First-principles data

When MgPb3SnS5 (space group Cm, no. 8) is calculated with HSE06, the length of lattice vector a is 13.72 Å, the lattice constant b is 4.080 Å and the unit-cell parameter c is 10.20 Å.